Simulation summary

r2SCAN+rVV10 predicts that the removal of one surface atom as Au(g) on initially bare Au(111), after adsorbing 4.6 O per nm² (0.87 nm² cell) (remark: not checked against measurements; a rebuilt layer, which a real surface needn't reach; an upper bound) has a minimum removal energy over the sites sampled, any ligands coming from the surface of 4.04 eV.

rev-vdW-DF2//r2SCAN+rVV10 predicts that the removal of one surface atom as InBr(g) on Br adsorbed on clean InP(110), coverage 8.2 nm⁻² (cell area 1.47 nm²) (remark: not checked against measurements; a rebuilt layer, which a real surface needn't reach; an upper bound) has a minimum removal energy over the sites sampled, any ligands coming from the surface of 2.37 eV.

HSE06//r2SCAN+rVV10 predicts that the removal of one surface atom as SiF2(g) on bare 2×2-reconstructed Si(111) containing adatoms and rest atoms, following fluorine adsorption to 5.2 × 10¹⁴ cm⁻² (cell area 1.53 nm²) (remark: not checked against measurements; a rebuilt layer, which a real surface needn't reach; an upper bound) has a minimum removal energy over the sites sampled, any ligands coming from the surface of 2.37 eV.

r2SCAN+rVV10 gives the removal of one surface atom as SiCl4(g) on 4H-SiC(0001):H (1 ML H on the top Si layer) after substitution of 6.1 H nm⁻² by Cl (cell area 0.98 nm²) (remark: not checked against measurements; an upper bound; on the hexagonally stacked one of this polytype's two terraces) a minimum removal energy over the sites sampled, any ligands coming from the surface of 9.27 eV.

rev-vdW-DF2//r2SCAN+rVV10 gives the removal of one surface atom as TiF4(g) on initially bare tetragonal SrTiO3(001), TiO2-ended, after replacing 7.4 O per nm² by 2 F each (1.21 nm² cell) (remark: not checked against measurements; a rebuilt layer, which a real surface needn't reach; an upper bound; the slab may be too thin) a minimum removal energy over the sites sampled, any ligands coming from the surface of 4.66 eV.

rev-vdW-DF2//r2SCAN+rVV10 gives the removal of one surface atom as Ti(g) on rearranged form of bare C54-TiSi2(001), after adsorbing 5.1 N per nm² (1.57 nm² cell) (remark: not checked against measurements; a rebuilt layer, which a real surface needn't reach; an upper bound) a minimum removal energy over the sites sampled, any ligands coming from the surface of 7.77 eV.

RPBE//r2SCAN+rVV10 gives the removal of one surface atom as PdF2(g) on initially bare Pd(111), after adsorbing 11.4 F per nm² (0.79 nm² cell) (remark: not checked against measurements; a rebuilt layer, which a real surface needn't reach; an upper bound; its electronic state is in doubt; r2SCAN+rVV10's magnetism here may be an artefact) a minimum removal energy over the sites sampled, any ligands coming from the surface of 1.54 eV.

rev-vdW-DF2//r2SCAN+rVV10 predicts that the removal of one surface atom as GeH4(g) on H-terminated Ge(111) (one H per top Ge atom) with 3.2 H per nm² additionally adsorbed (cell area 1.25 nm²) (remark: not checked against measurements; a rebuilt layer, which a real surface needn't reach; an upper bound) has a minimum removal energy over the sites sampled, any ligands coming from the surface of 1.11 eV.

RPBE//r2SCAN+rVV10 predicts that the removal of one surface atom as CH4(g) on diamond(111), with one H on each top C atom, after adsorbing 4.6 H per nm² (cell area 0.88 nm²) (remark: not checked against measurements; a rebuilt layer, which a real surface needn't reach; an upper bound) has a minimum removal energy over the sites sampled, any ligands coming from the surface of 1.39 eV.

HSE06//r2SCAN+rVV10 predicts that the removal of one surface atom as NH3(g) on β-Si3N4(0001) with 6.0 F and 6.0 NH per nm², after adsorbing 1.3 HF per nm² (1.50 nm² cell) (remark: not checked against measurements; a rebuilt layer, which a real surface needn't reach; an upper bound) has a minimum removal energy over the sites sampled, any ligands coming from the surface of 3.71 eV.

r2SCAN+rVV10 gives the removal of one surface atom as AsO(g) on O adsorbed on clean GaAs(110), coverage 17.7 nm⁻² (cell area 1.35 nm²) (remark: not checked against measurements; a rebuilt layer, which a real surface needn't reach; an upper bound) a minimum removal energy over the sites sampled, any ligands coming from the surface of 4.00 eV.

RPBE//r2SCAN+rVV10 gives the removal of one surface atom as RhF3(g) on F/Rh(111) with 8.0 F atoms nm⁻² adsorbed on the originally clean surface (cell area 0.75 nm²) (remark: not checked against measurements; an upper bound; r2SCAN+rVV10's magnetism here may be an artefact) a minimum removal energy over the sites sampled, any ligands coming from the surface of 2.87 eV.

r2SCAN+rVV10 gives the removal of one surface atom as WF(g) on F/W(100) with 10.0 F atoms nm⁻² adsorbed on the originally clean surface (cell area 0.80 nm²) (remark: not checked against measurements; an upper bound; r2SCAN+rVV10's magnetism here may be an artefact) a minimum removal energy over the sites sampled, any ligands coming from the surface of 8.62 eV.

RPBE//r2SCAN+rVV10 predicts that the removal of one surface atom as H2O(g) on clean (110) surface of rutile-phase GeO2 following HBr adsorption to a coverage of 8.4 molecules/nm² (cell area 1.07 nm²) (remark: not checked against measurements; a rebuilt layer, which a real surface needn't reach; an upper bound; sensitive to the slab's thickness) has a minimum removal energy over the sites sampled, any ligands coming from the surface of 0.01 eV.

rev-vdW-DF2//r2SCAN+rVV10 gives the removal of one surface atom as SnF4(g) on surface obtained from bare rutile SnO2(110) by removing 7.0 O per nm² and incorporating 2 F for every O lost (cell area 1.29 nm²) (remark: not checked against measurements; a rebuilt layer, which a real surface needn't reach; an upper bound; sensitive to the slab's thickness) a minimum removal energy over the sites sampled, any ligands coming from the surface of 1.74 eV.

RPBE//r2SCAN+rVV10 predicts that the removal of one surface atom as GaF3(g) on GaN(0001) with 0.75 ML F (relative to top-layer Ga) and 3.8 HF nm⁻² adsorbed (cell area 1.05 nm²) (remark: not checked against measurements; a rebuilt layer, which a real surface needn't reach; an upper bound; the polar slab has an unscreened field) has a minimum removal energy over the sites sampled, any ligands coming from the surface of 2.07 eV.

r2SCAN+rVV10 gives the removal of one surface atom as GeCl4(g) on Cl/Si0.5Ge0.5(100)-p(2×2) (buckled dimers) at 4.9 Cl nm⁻², from the clean surface (cell area 1.23 nm²) (remark: not checked against measurements; an upper bound; one random arrangement of the alloy) a minimum removal energy over the sites sampled, any ligands coming from the surface of 6.87 eV.

rev-vdW-DF2//r2SCAN+rVV10 predicts that the removal of one surface atom as TiF4(g) on initially bare anatase TiO2(001), after replacing 3.1 O per nm² by 2 F each (1.28 nm² cell) (remark: not checked against measurements; an upper bound; the starting surface has a lower form) has a minimum removal energy over the sites sampled, any ligands coming from the surface of 4.39 eV.

r2SCAN+rVV10 predicts that the removal of one surface atom as Nb(g) on initially bare Nb(110), after adsorbing 9.8 N per nm² (0.92 nm² cell) (remark: not checked against measurements; a rebuilt layer, which a real surface needn't reach; an upper bound) has a minimum removal energy over the sites sampled, any ligands coming from the surface of 7.35 eV.

r2SCAN+rVV10 predicts that the removal of one surface atom as SiCl4(g) on α-quartz SiO2(10-10) with 7.6 vicinal silanols per nm², after adsorbing 6.1 HCl per nm² (cell area 1.31 nm²) (remark: not checked against measurements; an upper bound) has a minimum removal energy over the sites sampled, any ligands coming from the surface of 5.10 eV.

RPBE//r2SCAN+rVV10 predicts that the removal of one surface atom as HfF4(g) on fluorinated monoclinic HfO2 (001) slab, 7.6 bridging F per nm², 1.9 O per nm² replaced by 2 F each (cell area 1.05 nm²) (remark: not checked against measurements; a rebuilt layer, which a real surface needn't reach; an upper bound; the starting surface has a lower form) has a minimum removal energy over the sites sampled, any ligands coming from the surface of 2.28 eV.

r2SCAN+rVV10 predicts that the removal of one surface atom as ZrO2(g) on initially clean (100) surface of ZrN after 7.2 N per nm² have each been replaced by 2 O (cell area 0.84 nm²) (remark: not checked against measurements; a rebuilt layer, which a real surface needn't reach; an upper bound) has a minimum removal energy over the sites sampled, any ligands coming from the surface of 8.40 eV.

HSE06//r2SCAN+rVV10 gives the removal of one surface atom as AlF3(g) on initially pristine α-Al2O3(1-102) with HF adsorbed at 8.2 nm⁻² (cell area 1.22 nm²) (remark: not checked against measurements; an upper bound) a minimum removal energy over the sites sampled, any ligands coming from the surface of 4.28 eV.

rev-vdW-DF2//r2SCAN+rVV10 predicts that the removal of one surface atom as H2O(g) on rearranged form of fluorinated wurtzite ZnO(10-10), with F, after adsorbing 1.5 HF per nm² (1.34 nm² cell) (remark: not checked against measurements; a rebuilt layer, which a real surface needn't reach; an upper bound) has a minimum removal energy over the sites sampled, any ligands coming from the surface of 1.71 eV.